Computed values

crystal  space group  case  method  remark  electron affinity [eV]
Ga2AlAs3  P3m1  (11-20) surface, 10.2 Å film  PBE+D4  -  4.06
YBi3O4Cl4  -  free-standing 2D crystal  GGA-PBE  doubtful  4.15